Simulation summary

HSE06 hybrid DFT gives an O atom (bonded to 1 Si at 1.64 Å and 2 Hf at 2.00 to 2.35 Å; 3.4 Å from the defect's centre; at the interface) at an O vacancy (charge 0; 0.2 Å into the monoclinic HfO2 from the interface) in a stack of monoclinic HfO2(001) on amorphous SiO2 (remark: one small model of the interface) an O IAO charge (ground state) of -0.85 e.